Calculated properties

- AgAlS2 (space group P3m1): r²SCAN onset of strong absorption (10 per μm) 3.148 eV, reflectance at 589 nm 23.52 %, refractive index at 589 nm 2.883, extinction coefficient at 589 nm 0.000, refractive index at 193 nm 2.694, extinction coefficient at 193 nm 1.815; vs measured: AgAlS2 (chalcopyrite, I-42d): refractive index = 2.3
- Cu12Pt3Rh (space group P4/mmm), point defect Ni_{Cu} (site 3 of 5), 8.33% Ni substitution: LDA density of states within about 0.4 eV of the Fermi level 0.777 states/eV per atom
- B2Ni4PdPt (space group Pm): PBEsol density of states within about 0.4 eV of the Fermi level 0.751 states/eV per atom
- CFLaN2, (110)-oriented slab, film thickness ~13 Å, plane indexed on the ordered lattice, H replacing the outermost F atoms: HSE06 electron affinity 1.97 eV
- BaMg5Pt2 (space group Immm): LDA density of states within about 0.2 eV of the Fermi level 0.538 states/eV per atom
- BiSbTe3 (space group Pmn21), nanosheet, 1-layer-thick film: r2SCAN+D3(BJ) hole mass (harmonic mean over directions) 0.713 m_e
- Cu5Rh2 (space group C2/c), (100) slab, 11.4 Å thick layer: mBEEF (remark: doubtful: it includes the strain energy of another functional's geometry) surface energy 1.58 J/m2
- Br4F2Rb2V (space group I4/mmm), (100) slab, 11.2 Å thick layer: HSE03 ionization energy 6.97 eV
- Al3Ru (space group P42/mnm), point defect In_{Al} (9-fold site), sublattice concentration 1/24: r²SCAN lattice constant a 6.497 Å, lattice constant c 6.630 Å, mean distance from the doped site to its 9 nearest neighbours 2.913 Å, change in volume per atom 1.381 %
- Heusler ScCu2Ga (space group Fm-3m), Lu substituting for Sc, 1 in 8: r2SCAN+D3(BJ) density of states within about 0.4 eV of the Fermi level 0.320 states/eV per atom
- AlAs2Ga3Sb2 (space group Cm), (010) slab, 10.5 Å thick layer: HSE06 ionization energy 5.15 eV
- Nb5Ta2, (0001)-oriented slab, ~13 Å slab cut parallel to the {111} planes of the cubic parent structure: r²SCAN density of states within about 0.2 eV of the Fermi level 1.252 states/eV per atom
- CoGe2Hf2NiSi2 (space group Pm): SevenNet-l3i5 (machine-learned potential) energy of mixing from Hf2CoNiSi4 and Hf2CoNiGe4 in the Pm structure -19.28 meV/atom
- Li4SSe4Si2Te (space group Cm): PBEsol density 3.361 g/cm³, mean distance to the nearest neighbour 2.349 Å, lattice constant a 7.098 Å, lattice constant b 12.14 Å, lattice constant c 6.423 Å, β of the conventional cell 93.03 °
- AlAsIn2N2 (space group Imm2), (100) slab, 3.7 Å thick layer: HSE06 theoretical smallest direct gap 2.765 eV
- LuPb2 (space group I4/mmm), (100) slab, 5.8 Å thick layer: vdW-DF2 density of states within about 0.2 eV of the Fermi level 1.041 states/eV per atom
- Pd2Bi (space group Cmc21): r²SCAN volume 19.0 Å³/atom
- AsGa6P5 (space group P31m), point defect N_{P} (site 1 of 2), sublattice concentration 1/15: r²SCAN lattice constant a 6.635 Å, lattice constant c 6.311 Å, mean distance from the doped site to its 4 nearest neighbours 2.058 Å, change in volume per atom -2.885 %
- BeMgSe2 (space group I-42d): LDA hole mass (harmonic mean over directions) 0.480 m_e
- Sb5Sr8Te (space group I-4), point defect Ge_{Sb} (site 1 of 2), sublattice concentration 1/10: r2SCAN+SOC (remark: doubtful: it includes the strain energy of another functional's geometry) substitution energy 2.07 eV
- YbNi4As2 (space group P42/mnm), (001) surface, 7.4 Å film: HSE06 work function 4.36 eV
- AlGeSc (space group P4/nmm): MS-B86bl density of states within about 0.4 eV of the Fermi level 0.488 states/eV per atom
- ReS4Se2W2 (space group Cm), nanosheet, 2-layer-thick film: r2SCAN+D3(BJ) mean distance to the nearest neighbour 2.418 Å, height between the outermost atoms 9.565 Å, mean spacing of the layers 6.287 Å
- In2Ir (space group Fm-3m), (110) slab, 4.5 Å thick layer: v2-sregTM work function 4.28 eV
- IrO4Rb3 (space group I4/mmm), point defect Rh_{Ir}, sublattice concentration 1/4: r²SCAN lattice constant a 6.544 Å, lattice constant c 7.391 Å, mean distance from the doped site to its 4 nearest neighbours 1.863 Å, change in volume per atom -0.218 %
- In3Te4 (space group R-3m), point defect Pb_{In} (site 1 of 2), sublattice concentration 1/12: rVV10 density of states within about 0.4 eV of the Fermi level 0.325 states/eV per atom
- AlC2Hf4Se (space group P-6m2), (11-20) slab, 5.0 Å thick layer: HSE06 work function 3.59 eV
- Ru3Sn7 (space group Im-3m), point defect Sb_{Sn} (4-fold site), sublattice concentration 1/28: PET-OMat-S (machine-learned potential) substitution energy -0.02 eV
- Al2LaLuO6 (space group P4/mmm): PBEsol hole mass (harmonic mean over directions) 0.804 m_e, energy of mixing from LaAlO3 and LuAlO3 in the Pm-3m structure 5.253 meV/atom
- AlNbNiRu (space group F-43m): BLYP density of states within about 0.2 eV of the Fermi level 1.006 states/eV per atom, mean Fermi velocity 2.801 10⁵ m/s
- AlGeNi (space group F-43m), (110) slab, 7.9 Å thick layer: HSEsol work function 4.94 eV
- CoRu3Si4Y2 (space group P-4m2), neutral point defect Y_{i}, supercell of 30 atoms: BEEF-vdW density of states within about 0.4 eV of the Fermi level 0.476 states/eV per atom